DFT results

Compound & Space group & System & Functional & Remark & Result \\
\hline
cubic diamond (carbon) & - & complex of interstitial hydrogen and substitutional boron & HSE & shallow levels aren't counted & q$_{max}$ (most positive stable charge) 0 e; lower limit of the stable charge-state range -2 e \\
monoclinic HfO2 & P21/c & Sr on Hf's site next to Ti on Hf's site & HSE & the host may rearrange around Sr_Hf–Ti_Hf(+1); a lower state of Sr_Hf–Ti_Hf(+1) may be missing; shallow levels aren't counted & q$_{max}$ (most positive stable charge) 1 e \\
magnesium monoxide (MgO) & - & complex of a lithium-on-magnesium substitution and a boron-on-magnesium substitution & HSE & shallow levels aren't counted & q$_{max}$ (most positive stable charge) 1 e; lower limit of the stable charge-state range -1 e \\
4H-carborundum & P6$_3$mc & complex of an aluminum-on-silicon substitution and an aluminum-on-silicon substitution & HSE & shallow levels aren't counted & q$_{max}$ (most positive stable charge) 0 e; lower limit of the stable charge-state range -2 e \\
indium monophosphide (InP) & - & complex of a phosphorus antisite on the indium site and a cadmium-on-indium substitution & HSE & shallow levels aren't counted & q$_{max}$ (most positive stable charge) 1 e; lower limit of the stable charge-state range -1 e \\
beta-gallium sesquioxide & - & complex of a sulfur-on-oxygen substitution and a fluorine-on-oxygen substitution & HSE & the host may rearrange around F_O–S_O(+5); F_O–S_O(+5) may not be converged; shallow levels aren't counted & q$_{max}$ (most positive stable charge) 5 e \\
wurtzite AlN & P63mc & Ca on Al's site next to a vacancy of Al & HSE & Ca_Al–v_Al(+2) can rearrange into a lower defect; the host may rearrange around Ca_Al–v_Al(+2); Ca_Al–v_Al can rearrange into a lower defect; shallow levels aren't counted & q$_{max}$ (most positive stable charge) 2 e \\
α-quartz GeO2 & P3121 & Hf on Ge's site next to interstitial H & HSE & shallow levels aren't counted & q$_{max}$ (most positive stable charge) 1 e \\
monoclinic ZrO2 & P21/c & La on Zr's site next to Ta on Zr's site & HSE & the host may rearrange around La_Zr–Ta_Zr(+2); shallow levels aren't counted & q$_{max}$ (most positive stable charge) 2 e \\
hafnium zirconate (HfZrO$_4$) & Pc & complex of a vacancy on the oxygen sublattice and a gallium-on-hafnium substitution, ordered alloy phase & HSE & shallow levels aren't counted & q$_{max}$ (most positive stable charge) 2 e; lower limit of the stable charge-state range -3 e \\
α-quartz silicon(IV) oxide & - & complex of a nitrogen-on-oxygen substitution and an arsenic-on-silicon substitution & HSE & shallow levels aren't counted & q$_{max}$ (most positive stable charge) 1 e \\
cubic diindium trioxide & - & oxygen divacancy & HSE & shallow levels aren't counted & q$_{max}$ (most positive stable charge) 4 e; lower limit of the stable charge-state range 2 e \\